Simulation summary

When an N atom (in a molecule with no bond to the surface; bonded to 2 C and Hf; one of 3 alike) of intact adsorbed HfCp(NMe2)3 on NH2- and NH-covered beta-phase Si3N4(0001) (6.0 and 6.0 per nm², respectively) (θ = 0.67 nm⁻²) is calculated with r2SCAN ΔSCF on r2SCAN+rVV10 geometries (remark: its lab check passed, but had no case like this), the core-level N 1s binding energy (from the vacuum level of the adsorbate-free surface, calibrated to one measured line) is 402.19 eV, the core-level N 1s binding-energy shift (relative to the substrate's own line) is 1.77 eV, the initial-state part of the N 1s shift (relative to the substrate's own line) is 1.35 eV and the final-state (screening) part of the N 1s shift (relative to the substrate's own line) is 0.42 eV.